First-principles data

Mg-substituted SrZrO3 perovskite (1 Mg replacing Zr, 1 O vacancy, 8-f.u. cell), lowest-energy config. found, stress = 0, SG P1, pseudocubic a ≤ b ≤ c / DFT (PBEsol) (remark: the same calculation in r2SCAN+rVV10 missed its lab check; the cell is polar, so this may be a frozen ferroelectric's response) / ω_soft (E ∥ a): 205 cm⁻¹ / frequency of the b-polarised soft phonon: 195 cm⁻¹ / soft-mode frequency along the c axis: 215 cm⁻¹ / soft-mode fraction of the ionic dielectric constant along a: 0.08 / soft-mode fraction of the ionic dielectric tensor component ε_ion,bb: 0.13 / c-axis soft-mode contribution normalized to the c-axis ionic dielectric constant: 0.16
PO_ads → O_ads + P_ads on the (111) surface of platinum / harmonic transition-state theory on rev-vdW-DF2 (remark: this method missed its lab check on barriers) / log10 of the forward rate coefficient in s⁻¹ at 200 °C: -9.9 / log10 of the forward rate coefficient in s⁻¹ at 300 °C: -6.0 / log10 of the forward rate coefficient in s⁻¹ at 400 °C: -3.2 / log10(k_rev/s⁻¹) at 300 °C, per site at unit coverages: 3.4